First-principles data

Experiment gives SiO2 (amorphous) an ionisation energy of 9.4 eV. r²SCAN predicts that the (0001) surface plane of alpha-quartz SiO2 (slab thickness = 11.0 Å) has a VBM depth below vacuum of 8.76 eV.